compound  symmetry  functional  result
LaZrGe  I4/mmm  DFT (r2SCAN)  Zr–Ge nearest-neighbor distance 2.93 Å; La–Ge nearest-neighbor distance 3.20 Å
Fr2TlScBr6  Fm-3m  r2SCAN+rVV10  m*_DOS (electrons) 9.9 m_0; Nc at room temperature 7.8e+20 per cm³; splitting between the lowest and second-lowest conduction bands 0.00 eV; hole mass 0.76 m_0; valence-band density-of-states effective mass 1.8 m_0; Nv at room temperature 5.9e+19 per cm³